First-principles data

compound	case	functional	theoretical band gap [eV]
HfMoS4	sheet, +2.25% biaxial strain in its plane	LDA (VWN)	0.00